Q: What does r2SCAN meta-GGA give for Y₃C₂Sb (space group P6₃/mmc)?
A: The magnetisation is 0.039 T and the spin polarisation at Fermi level is -71 %.

Q: What does r2SCAN+U give for Mn5O8 (space group C2/m)?
A: The magnetisation is 0.68 T.

Task: estimate the r2SCAN meta-GGA result for Na4Mn3ZrSe8 (space group R-3m).
Answer: magnetisation 0.43 T and spin polarisation at Fermi level 100 %

Task: estimate the r2SCAN meta-GGA result for Fe₄Rh₅Pt intermetallic (space group P4/mmm).
Answer: magnetisation 1.63 T and spin polarisation at Fermi level -59 %

Task: estimate the r2SCAN+U result for zinc tungsten oxide (ZnW₂O₆) (space group Cc).
Answer: magnetisation 0.11 T

Task: estimate the r2SCAN meta-GGA result for Eu5SiO4Cl6 (space group C2/c).
Answer: magnetisation 1.22 T

Q: What does r2SCAN meta-GGA give for WFe4Rh (space group F-43m)?
A: The magnetisation is 1.43 T and the spin polarisation at Fermi level is -30 %.

Q: What does r2SCAN meta-GGA give for Yb₃Ir₃Ga₈ intermetallic (space group Immm)?
A: The magnetisation is 0.025 T and the spin polarisation at Fermi level is -42 %.